LaPdCuAl5 (Imm2) by DFT-r2SCAN -> absorption of a small sphere in water (400 to 700 nm) 12 μm²/μm³, absorption of a small sphere in water (700 to 1350 nm) 4.6 μm²/μm³
ScPd2Zn (I4/mmm) by DFT-r2SCAN -> absorption of a small sphere in water (400 to 700 nm) 18 μm²/μm³, absorption of a small sphere in water (700 to 1350 nm) 4.8 μm²/μm³
Pd1 Pt3 Si4 Y2 (P-4m2) by DFT-r2SCAN -> absorption of a small sphere in water (400 to 700 nm) 21 μm²/μm³, absorption of a small sphere in water (700 to 1350 nm) 7.3 μm²/μm³
Ca1 Nb1 Rh2 (P4/mmm) by DFT-r2SCAN -> absorption of a small sphere in water (400 to 700 nm) 12 μm²/μm³, absorption of a small sphere in water (700 to 1350 nm) 5.3 μm²/μm³
UB2C (Pmma) by DFT-r2SCAN -> absorption of a small sphere in water (400 to 700 nm) 15 μm²/μm³, absorption of a small sphere in water (700 to 1350 nm) 5.7 μm²/μm³
FeCoGe4 (Cmmm) by DFT-r2SCAN -> absorption of a small sphere in water (400 to 700 nm) 5.0 μm²/μm³, absorption of a small sphere in water (700 to 1350 nm) 2.0 μm²/μm³
Pd1 Zr1 (Pmma) by DFT-r2SCAN -> absorption of a small sphere in water (400 to 700 nm) 21 μm²/μm³, absorption of a small sphere in water (700 to 1350 nm) 5.0 μm²/μm³
Co1 Cu1 Sc1 Si2 (I-4m2) by DFT-r2SCAN -> absorption of a small sphere in water (400 to 700 nm) 16 μm²/μm³, absorption of a small sphere in water (700 to 1350 nm) 6.3 μm²/μm³
Ba2 Mg1 Pt4 Sb3 (P-4m2) by DFT-r2SCAN -> absorption of a small sphere in water (400 to 700 nm) 21 μm²/μm³, absorption of a small sphere in water (700 to 1350 nm) 8.2 μm²/μm³
Al2 Cu1 Zr5 (Pbam) by DFT-r2SCAN -> absorption of a small sphere in water (400 to 700 nm) 15 μm²/μm³, absorption of a small sphere in water (700 to 1350 nm) 4.6 μm²/μm³
Ga4 Pt1 Rh1 (P4/mmm) by DFT-r2SCAN -> absorption of a small sphere in water (400 to 700 nm) 28 μm²/μm³, absorption of a small sphere in water (700 to 1350 nm) 2.0 μm²/μm³
Ba1 Mn2 S5 Y1 (P4/mmm) by DFT-r2SCAN -> absorption of a small sphere in water (400 to 700 nm) 5.6 μm²/μm³, absorption of a small sphere in water (700 to 1350 nm) 6.3 μm²/μm³